With LDA, we obtain for Ba2HFCl2 (P-4m2) a mean electronic relative permittivity of 3.393, a long-wavelength refractive index (mean over directions) of 1.842 and a birefringence (extraordinary less ordinary index) of -0.004.